First-principles data

DFT-r2SCAN run on cubic NbNi5 (F-43m, no. 216), Mo substitutional on Nb (Mo_Nb), substituted fraction x = 1/4 finished: substitution energy E_sub = 1.32 eV
DFT (LDA) run on rhombohedral AgIr2LiO6 (R3, no. 146), neutral Li vacancy (V_Li), 40-atom supercell finished: average DOS within approximately ±0.4 eV of the Fermi level = 0.674 states/eV per atom
DFT-r2SCAN run on tetragonal B2Nb3 (P4/mbm, no. 127), Ga substitutional on Nb (Ga_Nb) (12-fold site), substituted fraction x = 1/18 finished: substitution energy E_sub = 0.76 eV
DFT-r2SCAN run on tetragonal As2CaRhRu (I-4m2, no. 119) finished: cell volume per atom = 18.6 Å^3/atom
DFT-r2SCAN run on Cr2InCl6 (P-31m), (10-11) surface, 12.7 Å film finished: WF = 4.94 eV
r2SCAN+D3(BJ) run on trigonal Pt3Te8V (P-3m1, no. 164), Bi substitutional on Pt (Bi_Pt) (site 2 of 2), substituted fraction x = 1/9 finished: average DOS within approximately ±0.4 eV of the Fermi level = 0.464 states/eV per atom, spin polarisation of the electronic states near the Fermi level = 38.78 %, net spin magnetization integrated over the cell = 5.264 Bohr magnetons, maximum local spin moment = 2.138 Bohr magnetons
r2SCAN+rVV10 run on rhombohedral stannic sulfide (SnS2) (R-3m, no. 166), two-dimensional crystal, 2L finished: conduction band minimum below the vacuum level = 5.24 eV; vs experiment: SnS2 (P-3m1): electron affinity = 4.16 eV (single crystal, 300 K, slight surface contamination, possible band bending, XPS and IPES)
r2SCAN+rVV10 run on monoclinic Fe2IrRh6(001) surface (C2/m, no. 12), d_slab = 12.9 Å finished: average DOS within approximately ±0.2 eV of the Fermi level = 1.179 states/eV per atom, spin polarisation of the electronic states near the Fermi level = 13.73 %, maximum local spin moment = 3.421 Bohr magnetons
r2SCAN+SOC run on tetragonal Hf4Rh3Ru (I4/mmm, no. 139), Ta substitutional on Hf (Ta_Hf), substituted fraction x = 1/16 finished: average DOS within approximately ±0.4 eV of the Fermi level = 0.754 states/eV per atom
DFT-HSE06 run on monoclinic iridium monosilicide (IrSi) (P2_1/c, no. 14), (010) face, d_slab = 11.4 Å (remark: doubtful: it includes the strain energy of another functional's geometry) finished: surface energy per unit area = 2.37 J m-2
DFT-PBEsol run on cubic IrNb3 (Pm-3n, no. 223), Zn substitutional on Ir (Zn_Ir), substituted fraction x = 1/8 finished: substitution energy E_sub = 1.65 eV
optPBE-vdW run on Sc5Si2Te2, (001)-oriented film, around 11 Å in thickness, indices relative to the ordered structure's axes finished: calculated electronic band gap = 0.00 eV
r2SCAN+SOC run on orthorhombic AuRh2Sc5 (Fmmm, no. 69) finished: average DOS within approximately ±0.4 eV of the Fermi level = 0.836 states/eV per atom
DFT (LDA) run on hexagonal LaPt2Zn3 (P6/mmm, no. 191), Ag substitutional on Zn (Ag_Zn), substituted fraction x = 1/18 (remark: doubtful: it includes the strain energy of another functional's geometry) finished: substitution energy E_sub = 0.48 eV
DFT-HSE06 run on monoclinic calcium pyrotantalate (Ca2Ta2O7) (C2/m, no. 12), Zr substitutional on Ta (Zr_Ta), substituted fraction x = 1/6 finished: calculated largest gap near E_F = 4.948 eV, calculated E_gap (HOMO-LUMO) = 1.192 eV, net spin magnetization integrated over the cell = 1 Bohr magnetons, maximum local spin moment = 0.479 Bohr magnetons
PET-MAD-S 1.6 (machine-learned potential) run on monoclinic Cu3InPd4Sn (Cm, no. 8) finished: incompressibility = 126 GPa
WC run on tetragonal InPdZr6(100) surface (I4/mmm, no. 139), d_slab = 11.0 Å finished: average DOS within approximately ±0.2 eV of the Fermi level = 1.227 states/eV per atom
DFT-r2SCAN run on HfNiGe (F-43m), (110) surface, 8.2 Å film finished: surface energy per unit area = 2.39 J m-2
DFT-r2SCAN run on orthorhombic Ge6Mo2W(010) surface (Immm, no. 71), d_slab = 4.1 Å finished: surface energy per unit area = 1.54 J m-2
DFT (LDA) run on tetragonal GeMgTa (P4/nmm, no. 129) finished: average DOS within approximately ±0.2 eV of the Fermi level = 0.390 states/eV per atom
DFT-r2SCAN run on monoclinic Ca2O8Ru3(110) surface (C2/m, no. 12), d_slab = 5.0 Å finished: surface energy per unit area = 1.08 J m-2
mBEEF run on rhombohedral AlGa2Pt4Y (R-3m, no. 166), Pd substitutional on Pt (Pd_Pt) (4-fold site), substituted fraction x = 1/16 finished: average DOS within approximately ±0.4 eV of the Fermi level = 0.283 states/eV per atom
DFT-r2SCAN run on tetragonal FeTaV (P4/nbm, no. 125) finished: average DOS within approximately ±0.4 eV of the Fermi level = 1.235 states/eV per atom
DFT-r2SCAN run on triclinic Ba2OPSbZn2 (P1, no. 1) finished: lattice parameter a = 4.193 Å, lattice parameter b = 6.565 Å, cell parameter along the c axis = 7.063 Å, density ρ = 5.702 g cm⁻³, average nearest-neighbor distance = 2.422 Å, average bond length from Sb to its 3 closest atoms = 2.707 Å